DFT results

diamond cubic Si (Fd-3m), Bi on Si's site next to interstitial N, charge +2, Cs symmetry, local vibrational mode: the highest of 3 by r²SCAN => harm. freq. 882 1/cm, harmonic wavenumber for a supercell of 64 lattice sites with single-k-point sampling 886 1/cm, harmonic wavenumber after ¹⁴N → ¹⁵N isotopic substitution at the defect N atom 860 1/cm, harmonic vibrational frequency with silicon-30 substituted for silicon-28 at a site 1.71 Å from the defect's nitrogen atom 878 1/cm
hydroxylated (101) face of α-cristobalite SiO$_{2}$ with 4.9 OH nm⁻² present as single silanols, gain peak (mostly the antisymmetric C-H stretch of CH3 bonded to C) in the infrared difference spectrum (after less before, reacting groups only, field normal to the surface, 20 cm-1 line width) of the step O-H* + Ru(EtCp)(dmpd) → O-Ru(EtCp)* + Hdmpd (dmpd = 2,4-dimethylpentadienyl), 1.6 nm² cell by r2SCAN+rVV10 (remark: such values missed their lab check in r2SCAN+rVV10; the product may have lower forms) => harm. freq. 3104 1/cm